monoclinic HfO2, pair made of substitutional scandium on the hafnium site and substitutional strontium on the hafnium site by HSE06 (remark: the host may rearrange around Sc_Hf–Sr_Hf(0); the host may rearrange around Sc_Hf(+1); the host may rearrange around Sr_Hf(+2)) -> binding energy (positive if they attract) (Fermi level at the host's own trapped hole's level) 0.06 eV
monoclinic ZrO2, pair made of substitutional germanium on the zirconium site and substitutional titanium on the zirconium site by HSE06 (remark: the host may rearrange around Ge_Zr–Ti_Zr(+2)) -> binding energy (positive if they attract) (Ge_Zr(+1) + Ti_Zr(+1) → Ge_Zr–Ti_Zr(+2)) 0.31 eV
diamond cubic Si (Fd-3m, no. 227), pair made of antimony at a substitutional site and antimony at a substitutional site by HSE06 -> binding energy (positive if they attract) (Fermi level at the valence band's top) -0.56 eV, binding energy (positive if they attract) (Fermi level at mid-gap) -0.56 eV, binding energy (positive if they attract) (Fermi level at the conduction band's bottom) -0.24 eV, binding energy (positive if they attract) (between neutral defects) -0.24 eV
alpha-quartz SiO2 (P3_221, no. 154), pair made of substitutional fluorine on the oxygen site and substitutional tin on the silicon site by HSE06 (remark: the host may rearrange around F_O(0)) -> binding energy (positive if they attract) (F_O(0) + Sn_Si(0) → F_O–Sn_Si(0)) 2.27 eV
3C-SiC (F-43m), Al on Si's site next to a vacancy of Si by HSE06 (remark: Al_Si–v_Si(-1) can rearrange into a lower defect; Al_Si–v_Si can rearrange into a lower defect; v_Si can rearrange into a lower defect) -> binding energy (positive if they attract) (Fermi level at mid-gap) -0.10 eV
beta-Ga2O3, pair made of substitutional calcium on the gallium site and substitutional iron on the gallium site by HSE06 -> binding energy (positive if they attract) (Fermi level at the host's own trapped hole's level) 0.36 eV, binding energy (positive if they attract) (Fermi level at mid-gap) 0.07 eV, binding energy (positive if they attract) (Fermi level at the conduction band's bottom) -0.32 eV, binding energy (positive if they attract) (between neutral defects) 0.60 eV
wurtzite GaN, pair made of substitutional aluminum on the gallium site and hydrogen in an interstitial position by HSE06 -> binding energy (positive if they attract) (Al_Ga(0) + H_i(+1) → Al_Ga–H_i(+1)) 0.02 eV, binding energy (positive if they attract) (Al_Ga(0) + H_i(-1) → Al_Ga–H_i(-1)) 0.15 eV
alpha-Al2O3, pair made of substitutional fluorine on the oxygen site and an oxygen vacancy defect by HSE06 -> binding energy (positive if they attract) (F_O(+1) + v_O(+2) → F_O–v_O(+3)) -0.62 eV, binding energy (positive if they attract) (F_O(+1) + v_O(+1) → F_O–v_O(+2)) -0.39 eV, binding energy (positive if they attract) (F_O(+1) + v_O(0) → F_O–v_O(+1)) 0.05 eV, binding energy (positive if they attract) (F_O(+1) + v_O(-1) → F_O–v_O(0)) 1.27 eV, binding energy (positive if they attract) (F_O(-1) + v_O(0) → F_O–v_O(-1)) 1.33 eV
zinc blende GaAs (F-43m, no. 216), pair made of substitutional boron on the gallium site and a gallium-on-arsenic antisite defect by r2SCAN (remark: B_Ga–Ga_As can rearrange into a lower defect) -> binding energy (positive if they attract) (B_Ga(0) + Ga_As(+1) → B_Ga–Ga_As(+1)) 0.44 eV, binding energy (positive if they attract) (B_Ga(0) + Ga_As(0) → B_Ga–Ga_As(0)) 0.46 eV, binding energy (positive if they attract) (B_Ga(0) + Ga_As(-1) → B_Ga–Ga_As(-1)) 0.42 eV
hexagonal BN, pair made of a boron-on-nitrogen antisite defect and a nitrogen vacancy defect by PBE0 -> binding energy (positive if they attract) (B_N(0) + v_N(+1) → B_N–v_N(+1)) 0.82 eV, binding energy (positive if they attract) (B_N(0) + v_N(0) → B_N–v_N(0)) 2.02 eV
ordered Hf0.5Zr0.5O2 (Pc, no. 7), pair made of substitutional aluminum on the zirconium site and substitutional yttrium on the hafnium site, chemically ordered alloy by r2SCAN (remark: the host may rearrange around Al_Zr–Y_Hf(+1); the host may rearrange around Al_Zr(+1)) -> binding energy (positive if they attract) (Al_Zr(+1) + Y_Hf(0) → Al_Zr–Y_Hf(+1)) 0.91 eV
rhombohedral AlLaO3, oxygen divacancy by HSE06 -> binding energy (positive if they attract) (between neutral defects) 0.30 eV